Calculated properties

Within ωB97X-D3(BJ), gaseous GaMe2(OSiMe3)⁺ (doublet, cation of: dimethyl(trimethylsiloxo)gallium) is found to have a Ga-C distance (center to ligand) of 1.938 Å, a Ga-O distance of 1.874 Å, a C-Ga-C angle of 143 degrees, a smallest C-Ga-O angle of 108 degrees and a largest C-Ga-O angle of 109 degrees.

Within PBE0-D3(BJ), gaseous GaMe3(SMe2) is found to have a Ga-C distance (centre to ligand) of 1.978 Å, a Ga-S distance (centre to ligand) of 2.568 Å, an intrinsic atomic orbital charge on the central Ga of 0.75 e and a Bader charge on the central Ga of 1.31 e.

gaseous [GaMe2(NMe2)]2 was studied in PBE0-D3(BJ), where its Ga-C distance (centre to ligand) equals 1.969 Å, its Ga-N distance (centre to ligand) equals 2.032 Å, its intrinsic atomic orbital charge on the central Ga equals 0.85 e, its Bader charge on the central Ga equals 1.46 e and its distance between the two central atoms equals 2.899 Å.

Within ωB97X-D3(BJ), gaseous GaMe(OtBu) (name: (tert-butoxo)(methyl)gallium) is found to have a Ga-C distance (center to ligand) of 1.994 Å, a Ga-O distance of 1.803 Å and a C-Ga-O angle of 112 degrees.

gaseous Ga(iPr)3⁻ (doublet, anion of: triisopropylgallium) was studied in ωB97X-D3(BJ), where its Ga-C distance (center to ligand) equals 2.054 Å, its smallest C-Ga-C angle equals 108 degrees and its largest C-Ga-C angle equals 112 degrees.

gaseous GaMe2(OSiMe3) was studied in PBE0-D3(BJ), where its Ga-C distance (centre to ligand) equals 1.944 Å, its Ga-O distance (centre to ligand) equals 1.789 Å, its intrinsic atomic orbital charge on the central Ga equals 1.04 e and its Bader charge on the central Ga equals 1.49 e.

gaseous Ga(nPr)Cl2 was studied in PBE0-D3(BJ), where its Ga-C distance (centre to ligand) equals 1.945 Å, its Ga-Cl distance (centre to ligand) equals 2.138 Å, its intrinsic atomic orbital charge on the central Ga equals 0.83 e and its Bader charge on the central Ga equals 1.46 e.

Within ωB97X-D3(BJ), the product complex of the gas-phase ligand exchange Ga(C2H5)3 + Al(CH3)3 → Ga(C2H5)2(CH3) + Al(C2H5)(CH3)2 (singlet) is found to have a Ga-C distance (bond that the reaction breaks) of 3.67 Å, a Ga-C Mayer bond order (bond that the reaction breaks) of 0.00, a Al-C distance (bond that the reaction breaks) of 2.13 Å, a Al-C Mayer bond order (bond that the reaction breaks) of 0.58, a Ga-C distance (bond that the reaction forms) of 2.18 Å and a Ga-C Mayer bond order (bond that the reaction forms) of 0.57.

Within ωB97X-D3(BJ), gaseous GaMe2(acac)⁻ (doublet, anion of: (acetylacetonato)dimethylgallium) is found to have a Ga-C distance (center to ligand) of 1.994 Å, a Ga-O distance (center to ligand) of 1.899 Å, a C-Ga-C angle of 120 degrees, a smallest C-Ga-O angle of 108 degrees, a largest C-Ga-O angle of 109 degrees and a O-Ga-O angle of 99 degrees.

gaseous GaMe2Cl⁻ (doublet, anion of: chlorodimethylgallium) was studied in ωB97X-D3(BJ), where its Ga-C distance (center to ligand) equals 2.025 Å, its Ga-Cl distance equals 2.327 Å, its C-Ga-C angle equals 114 degrees and its C-Ga-Cl angle equals 104 degrees.

gaseous Ga(vinyl)2⁺ (singlet, cation of: divinylgallium) was studied in ωB97X-D3(BJ), where its Ga-C distance (center to ligand) equals 1.887 Å and its C-Ga-C angle equals 179 degrees.

gaseous GaMe3(NCMe) (NCMe: acetonitrile) was studied in PBE0-D3(BJ), where its Ga-C distance (centre to ligand) equals 1.979 Å, its Ga-N distance (centre to ligand) equals 2.228 Å, its intrinsic atomic orbital charge on the central Ga equals 0.85 e and its Bader charge on the central Ga equals 1.38 e.

Within ωB97X-D3(BJ), gaseous GaMe2(NMe3) (name: dimethyl(trimethylamine)gallium) is found to have a Ga-C distance (center to ligand) of 2.007 Å, a Ga-N distance of 2.200 Å, a C-Ga-C angle of 116 degrees and a C-Ga-N angle of 100 degrees.

Within ωB97X-D3(BJ), gaseous GaMe(SH) (name: methyl(sulfanyl)gallium) is found to have a Ga-C distance of 1.989 Å, a Ga-S distance of 2.224 Å and a C-Ga-S angle of 115 degrees.

Within ωB97X-D3(BJ), gaseous GaEt⁺ (doublet, cation of: ethylgallium) is found to have a Ga-C distance (center to ligand) of 2.175 Å.